First-principles data

formula  space group  case  functional  remark  result  observed
Sc5Hf5Ge6  Amm2  -  r²SCAN+rVV10  -  volume per atom 19.4 Å3/atom  -
ZnTm₂BaO₅  Pnma  -  HSE06  4f moments left out  net spin moment 0.00 μB per atom  -
Sr2GeO4  I4/mmm  -  r2SCAN  -  bulk modulus B0 133 GPa  -
CoCu₂HoBa₂O₇  Pmmm  -  r²SCAN+U  -  E_f -2.20 eV atom⁻¹  -
rhodium diarsenide  P2₁/c  -  r2SCAN  -  volume per atom 17.5 Å3/atom  -
Zn₄CdTe₄Se  Imm2  Ge_Se  the study of a defect (r²SCAN+rVV10, against HSE06's band edges)  -  defect formation energy for a midgap Fermi level, minimized over the allowed atomic chemical potentials 1.74 eV; defect formation energy at mid-gap on the lowest-energy site under the most favorable growth conditions 1.74 eV  -
Au₂Sr₅O₈  I4/mmm  temperature: 300, carriers: electrons, doping: 19  r2SCAN  -  thermoelectric power factor (PF) anisotropy ratio, best/worst axis, with electron doping optimised for the best axis (AMSET, T = 300 K) 5.2; maximum n-type thermoelectric figure of merit at room temperature for an assumed κL 0.12; electron deformation potential 2.1 eV; electronic relative permittivity εel provided to AMSET 4.3; ε_static as supplied to AMSET 13.2  -
Mn2RhSe4  C2/m  -  r2SCAN  -  largest local moment 3.91 μ_B; magnetisation μ0M 0.00 T; magnitude of the spin polarisation P at the Fermi energy 0.00 %; ferromagnetic stabilization energy relative to the lowest competing magnetic order -72 meV per magnetic atom  -
Sc₆Bi₁₇LuO₃₆  P1  -  r²SCANh  -  calculated band gap 3.50 eV  -
V₄MgO₈  Imm2  -  r²SCAN+U  -  surface oxygen vacancy formation energy 4.23 eV  -
CoFe₂(105) surface  I4/mmm  -  r2SCAN  -  surface energy 2.79 J/m2  -
NiC6ON2H4Cl2  P2/c  -  r²SCAN+rVV10  -  shear modulus of elasticity 12 GPa; Young's modulus 31 GPa  -
MoLiO₃  Cc  -  r²SCAN+U  the magnetic order is undecided  net spin moment 0.00 μB per atom  -
bismuth niobate  P1̄  -  r2SCAN  -  net spin moment 0.00 μB per atom  -
Ni₇Zr₂(111̄) surface  C2/m  NM calculation  r2SCAN  -  surface energy 2.41 J/m2  -
sodium tetrachloroindate  C2/m  neutral Vac_Na  r²SCAN+rVV10 with the RPA's correction  -  sodium vacancy energy E_vac with the random-phase approximation (RPA) correction 5.80 eV  -
CaAl2O4  P21/c  -  HSEsol  -  calculated smallest direct band-gap energy Eg,dir 6.30 eV; crystallographic density Dx 3.06 g/cm3; energy above the lowest-energy combination of other phases 40 meV per atom  density 2.98 g/cm³
MoTaCa₂O₆(121̄) surface  P2₁/m  -  r2SCAN  -  surface energy 1.46 J/m2  -
RhSc₃O  Cmcm  -  PBEsol  -  shear modulus of elasticity 46 GPa; Young's modulus 122 GPa  -
Cu₅Pd₂Mn  Pbam  -  r2SCAN  -  largest local moment 4.03 μ_B; magnetisation μ0M 0.00 T; magnitude of the spin polarisation P at the Fermi energy 0.00 %; ferromagnetic stabilization energy relative to the lowest competing magnetic order -37 meV per magnetic atom  -
Ag2ZnSiSe4  I-4  -  a fit to the RPA's screening (on r²SCAN's bands)  -  range-separation parameter 1.22 Å⁻¹  -
Pt₂BaS₃  P4₁2₁2  -  r2SCAN  -  net spin moment 0.00 μB per atom  -
Al₃Pd₃ZrY₂  Amm2  -  r²SCAN+rVV10  -  shear modulus of elasticity 39 GPa; Young's modulus 106 GPa  -
SnIn₂Te  I4̄2d  -  r²SCAN+rVV10  -  volume per atom 35.9 Å3/atom  -